Simulation summary

We ran PBEsol on WGeSi (space group F222) and found that its bulk modulus K is 209 GPa.
We ran PBEsol on AuPtZn (space group No. 107) and found that its bulk modulus K is 186 GPa.
We ran PBEsol on Re4S4Te3Se (space group R3m) and found that its bulk modulus K is 85 GPa.
We ran BEEF-vdW on Sc3CoIn2 (space group P4/mmm) and found that its bulk modulus K is 73 GPa.
We ran PET-OMAD-S (machine-learned potential) on As3SbY4 (space group No. 65) and found that its bulk modulus K is 72 GPa.
When InB3N3As (space group P3m1) is calculated with PBEsol, the bulk modulus K is 56 GPa.
We ran Stillinger-Weber (force field) on CdHg2STe3Zn (space group No. 8) and found that its bulk modulus K is 50 GPa.
When MgNa2Te4Ti (space group No. 10) is calculated with PET-OMAD-S (machine-learned potential), the bulk modulus K is 33 GPa.
When CdSe3TeZn3 (space group No. 160) is calculated with PBEsol, the bulk modulus K is 57 GPa.
When Sc2SbAsSe6 (space group Pm) is calculated with PET-OMat-S (machine-learned potential), the bulk modulus K is 31 GPa.
When Br2CaHg (space group No. 166) is calculated with PET-OMat-S (machine-learned potential), the bulk modulus K is 5 GPa.
We ran PBEsol on C2Ge3Sn (space group No. 8) and found that its bulk modulus K is 93 GPa.